First-principles data

Q: What does r2SCAN+rVV10//rev-vdW-DF2 give for the loss of one I atom from adsorbed MoI$_{4}$ to the Mo(110) surface, leaving MoI$_{3}$* and I*, at a NH precoverage of 10.7 per nm² (1.12 nm² surface supercell) (remark: the same calculation in rev-vdW-DF2 missed its lab check on clean surfaces' barriers; the barrier may be far too high, as the path may not begin at the reactant's lowest pose; the layer rearranges into a higher form than its reference, and a lower one may exist)?
A: The transition-state energy relative to the gas-phase reactant is -2.39 eV.

Q: What does rev-vdW-DF2 give for (CH$_{3}$)$_{3}$CNH$_{2}$ on Pt(111) (remark: this method missed its lab check)?
A: The binding energy to the surface (negative if bound) is -1.56 eV and the formation energy w.r.t. CH$_{4}$(g) + NH$_{3}$(g) + H$_{2}$(g) is 1.04 eV.

Q: What does hybrid DFT (HSE06) give for substitutional Al–S vacancy complex, with Al at the Mo site, in freestanding monolayer 2H-MoS$_{2}$ (remark: such sites, shapes and spins missed their lab check)?
A: The nearest-neighbor Al–S distance in charge state -1 is 2.29 Å, the net Bader charge of Al in the -1 charge state is 2.35 e, the total magnetic moment (spin only) in charge state -2 is 1 μ_B, the nearest-neighbor Al–S distance in charge state -2 is 2.29 Å and the net Bader charge of Al in the -2 charge state is 2.35 e.

Q: What does r2SCAN+rVV10 give for the band of the rock of CH3 bonded to Si (mixed with the antisymmetric Si-C stretch of CH3 bonded to Si; the 3rd highest in wavenumber of 3 such; one mode per cell) at the reacting site before the step O-SiMe3* + WF6 → O-WF5* + SiMe3F (earlier: SiMe3(NMe2) binds at O-H and loses NMe2 as HNMe2) on OH-terminated α-cristobalite SiO$_{2}$(101) with 4.9 single Si-OH groups per nm² (1.6 nm² supercell) (remark: not checked against measurements)?
A: The IR intensity per cell with the field normal to the surface is 0.2 km/mol.

Q: What does r2SCAN on r2SCAN+rVV10 geometries give for a free-standing rock-salt (Fm-3m) GaN(110) slab with 9 cation layers (without adsorbed species) (remark: not checked against measurements)?
A: The energy of the parent crystal relative to bulk wurtzite (P63mc) is 929.5 meV per cation.

Q: What does HISS give for the $\mathrm{Sn_{Zn}}$ defect in wurtzite zinc monoxide (total magnetic moment 0 μB for q = +2 and 1 μB for q = +1) (remark: such barriers missed their lab check, and real ones can be far lower)?
A: The classical barrier to hole trapping by the defect in charge state +1, from configuration-coordinate curves is 1.16 eV.

Task: estimate the HSE06 on r2SCAN+rVV10 geometries result for a bilayer of BiTeBr (Te-Bi-Br from the bottom) on BiTeBr (Br-Bi-Te from the bottom) in AcB CaB stacking (sites lettered from the bottom, anions in capitals) (remark: not checked against measurements).
Answer: calculated E$_{g}$ 1.76 eV

Task: estimate the r2SCAN molecular dynamics result for the recoil ejection of SiF from the surface of β-Si3N4(0001) with 6.0 NH2 and 6.0 NH per nm², then modified (NH2 replaced by F: 0.7 per nm²) (kick along the outward normal to the group SiF as a whole, which has 3 Si-N bonds to the surface and whose Si lies 2.32 Å below the highest atom, 1.50 nm² cell at 0 K, one trajectory after a recoil of 21.81 eV).
Answer: ΔPE at 5.73 fs 2.40 eV, ΔPE at 11.62 fs 6.07 eV, ΔPE at 18.99 fs 9.63 eV, ΔPE at 27.11 fs 11.91 eV, ΔPE at 37.54 fs 13.83 eV and ΔPE at 47.81 fs 14.84 eV